Computed values

## Ga5InP2Sb4 (P3m1)
SOGGA results
atomic volume: 26.2 Å³/atom

## Nb3V2W3 (Immm)
HSE06 hybrid DFT results
atomic volume: 15.9 Å³/atom

## Ta6CN5 (Amm2)
optPBE-vdW results
atomic volume: 11.8 Å³/atom

## CsSe2Ti (C2/c), -1% (100) biaxial strain
HSE06 hybrid DFT results
atomic volume: 36.1 Å³/atom

## CsKPdSi2 (P-6m2)
r2SCAN meta-GGA results
atomic volume: 41.1 Å³/atom

## AgNiY (Pmma)
r2SCAN meta-GGA results
atomic volume: 19.9 Å³/atom

## Pt2CoRu5Al8 (I4/mmm), +1% biaxial strain in the (100) plane
CHGNet 0.3.0 (machine-learned potential) results
atomic volume: 13.7 Å³/atom

## Au4LuO8Y (I-4)
DFT (PBEsol) results
atomic volume: 12.5 Å³/atom

## Al3Ga5Se7Te (P3m1)
PET-OMAD-S+D3(BJ) (machine-learned potential) results
atomic volume: 23.6 Å³/atom

## CdHg2S2Se (R3m)
HSE06 hybrid DFT results
atomic volume: 27.0 Å³/atom

## CoPd5 (P-62m), spins parallel
BLYP results
atomic volume: 15.6 Å³/atom

## AuCuNi2Sn4 (P-3m1)
r2SCAN meta-GGA results
atomic volume: 18.6 Å³/atom

## W7Rh6 (R-3m)
SevenNet-0 (machine-learned potential) results
atomic volume: 15.6 Å³/atom

## URuGa5 (P4/mmm)
PET-OMat-S (machine-learned potential) results
atomic volume: 18.3 Å³/atom

## Ca6OSc2 (Fm-3m)
r2SCAN meta-GGA results
atomic volume: 31.2 Å³/atom

## NiRu (Pm-3m)
CHGNet 0.3.0 (machine-learned potential) results
atomic volume: 12.6 Å³/atom